Calculated properties

ordered Hf₀.₅Zr₀.₅TaSi₂ (space group No. 25) | r2SCAN | d_max from Si to its first coordination shell 3.047 angstrom
high-temperature clinoenstatite (magnesium metasilicate), (001) biaxial strain, ε = -0.75% | PBE | d_max from Si to its first coordination shell 1.682 angstrom | εzz (z normal to the (001) plane) 0.510 %
Si₄C₃Ge (space group No. 25) | rev-vdW-DF2 | d_max from Si to its first coordination shell 2.442 angstrom
W2GeSi3 (space group Cmmm) | PBEsol | d_max from Si to its first coordination shell 2.677 angstrom
RuCoNi₂Si₈ (space group No. 65), under an applied pressure of 8 GPa | PBE | d_max from Si to its first coordination shell 2.897 angstrom | (V − V0)/V0 -4.554 %
orthorhombic tridymite (silica) (space group No. 20), uniaxially strained by -1.5% along [010] | PBEsol | d_max from Si to its first coordination shell 1.621 angstrom | strain averaged over the two transverse directions 0.491 %
ordered CoNiSi₀.₇₅Ge₀.₂₅ (space group No. 6), uniaxially strained by +2% along [010] | PBE | d_max from Si to its first coordination shell 2.723 angstrom | strain averaged over the two transverse directions -0.715 %
GeSi3O8 (space group Cmmm), +1.6% biaxial strain in the (001) plane | PBEsol | d_max from Si to its first coordination shell 1.888 angstrom | εzz (z normal to the (001) plane) -0.819 %
GeSiO4 (space group Cmmm), +1% uniaxial strain along [100] | r2SCAN | d_max from Si to its first coordination shell 1.814 angstrom | strain averaged over the two transverse directions -0.126 %
Sn2GeSi (space group Pmm2), -2% biaxial strain in the (001) plane | LDA | d_max from Si to its first coordination shell 2.560 angstrom | εzz (z normal to the (001) plane) 1.815 %
Ti₇NiSi₈ (space group No. 8), under an applied pressure of 8 GPa | PBE | d_max from Si to its first coordination shell 2.751 angstrom | (V − V0)/V0 -5.096 %
ordered W₀.₅Mo₀.₅Si₂ (space group No. 3), uniaxially strained by +3% along [100] | PBEsol | d_max from Si to its first coordination shell 2.728 angstrom | strain averaged over the two transverse directions -0.537 %
ordered Hf₀.₅Ti₀.₅GeSi (space group No. 5), (001) biaxial strain, ε = +2.4% | PBEsol | d_max from Si to its first coordination shell 3.356 angstrom | εzz (z normal to the (001) plane) -0.747 %
TiCoSi (space group No. 62), uniaxially strained by +1.5% along [010] | PBE | d_max from Si to its first coordination shell 2.649 angstrom | strain averaged over the two transverse directions -0.460 %
Si₂As₃PO₁₄ (space group No. 1) | PBEsol | d_max from Si to its first coordination shell 1.823 angstrom
CaNiSi₂O₆ clinopyroxene, uniaxially strained by +1% along [001] | PBE | d_max from Si to its first coordination shell 1.701 angstrom | strain averaged over the two transverse directions -0.210 %
Ta₂NbSi₆ (space group No. 21), (100) biaxial strain, ε = +0.8% | PBE | d_max from Si to its first coordination shell 2.878 angstrom | εzz (z normal to the (100) plane) -0.325 %
FeB-type TiSi (space group Pnma), -2.4% uniaxial strain along [010] | PBE | d_max from Si to its first coordination shell 2.796 angstrom | strain averaged over the two transverse directions 0.752 %
PdNi₇Ge₄Si₄ (space group No. 6), (001) biaxial strain, ε = +0.75% | PBE | d_max from Si to its first coordination shell 2.678 angstrom | εzz (z normal to the (001) plane) -0.803 %
Ti₃NiSi₄ (space group No. 26), (001) biaxial strain, ε = +0.5% | PBE | d_max from Si to its first coordination shell 2.786 angstrom | εzz (z normal to the (001) plane) -0.594 %
ordered Si₀.₅Ge₀.₅ (space group No. 15), under an applied pressure of 2 GPa | r2SCAN | d_max from Si to its first coordination shell 2.383 angstrom | (V − V0)/V0 -2.222 %
ordered Sn₀.₅Si₀.₅O₂ (space group No. 14), under an applied pressure of 7.5 GPa | PBEsol | d_max from Si to its first coordination shell 1.852 angstrom | (V − V0)/V0 -3.151 %
CuGaSiO₄ (space group No. 9), (001) biaxial strain, ε = -0.5% | r2SCAN | d_max from Si to its first coordination shell 1.688 angstrom | εzz (z normal to the (001) plane) 0.329 %
W2MoSi6 (space group C222), +0.8% uniaxial strain along [100] | PBE | d_max from Si to its first coordination shell 2.710 angstrom | strain averaged over the two transverse directions -0.151 %
TiSiN2O (space group Cc), +1.2% biaxial strain in the (001) plane | PBEsol | d_max from Si to its first coordination shell 1.747 angstrom | εzz (z normal to the (001) plane) -1.056 %
C54 TiSi2 (space group Fddd) | PBEsol | d_max from Si to its first coordination shell 2.767 angstrom
ordered Si₀.₅Sn₀.₅ (space group No. 8), (001) biaxial strain, ε = -0.75% | r2SCAN | d_max from Si to its first coordination shell 2.608 angstrom | εzz (z normal to the (001) plane) 0.497 %
Hf2Ni2GeSi3 (space group Pm), +2% uniaxial strain along [100] | PBE | d_max from Si to its first coordination shell 2.362 angstrom | strain averaged over the two transverse directions -0.820 %
SrHg₂Si₂ (space group No. 44), (001) biaxial strain, ε = -2.4% | PBE | d_max from Si to its first coordination shell 2.719 angstrom | εzz (z normal to the (001) plane) 1.594 %